Computed values

* the aqueous equilibrium [In(H2O)6]³⁺ + C3H6NO2⁻ ⇌ [In(C3H7NO2)(OH)(H2O)4]²⁺ + H2O, ligand, in any protonation state: β-alaninate: LC-ωPBE-D3(BJ)/SMD//B3LYP-D4 with no outer waters (remark: the same calculation in ωB97M-V/SMD missed its lab check; the method's mean absolute error on like measurements is 8.8 log units) log10 of the stability constant at 25 °C 19.9
* aqueous complexation of [Cu(H2O)6]²⁺ by C2H3N yielding [Cu(C2H3N)(H2O)4]²⁺ + 2 H2O, ligand, in any protonation state: acetonitrile: PBE0-D3(BJ)/SMD//B3LYP-D4 with 12 explicit outer waters (remark: the same calculation in ωB97M-V/SMD missed its lab check; the method's mean absolute error on like measurements is 2.2 log units) log10 of the stability constant at 25 °C 3.6